Q: What does DFT (r2SCAN) give for Ga3AlAsP3 in Pm?
A: The average distance from the P site to its 4 nearest neighbors is 2.374 Å.

Q: What does DFT (r2SCAN) give for Ca3P2O8 in C2/m?
A: The average distance from the P site to its 4 nearest neighbors is 1.540 Å.

Task: estimate the hybrid DFT (HSE06) result for Li3PSe3S in Cm.
Answer: average distance from the P site to its 4 nearest neighbors 2.170 Å

Q: What does DFT-PBEsol give for Cd3PBr2Cl in Pm?
A: The average distance from the P site to its 4 nearest neighbors is 2.454 Å.

Q: What does DFT (r2SCAN) give for In2AlGaN3P in Cm?
A: The average distance from the P site to its 4 nearest neighbors is 2.352 Å.